formula; space group; case; theory; remark; result
barium strontium titanium oxide BaSrTi2O6; P4mm; +0.8% (001) biaxial strain; rigid-ion Morse (force field); doubtful; "total energy per atom referenced to zero strain 1.136 meV/atom; mean in-plane stress (negative in compression) 1.798 GPa"
Ag2CdGeSe3Te; Cm; -0.5% uniaxial deformation along [100]; MACE-MPA-0+D3(BJ) (machine-learned potential); -; "total energy per atom referenced to zero strain 0.069 meV/atom; axial stress under uniaxial loading (tensile positive) -0.161 GPa"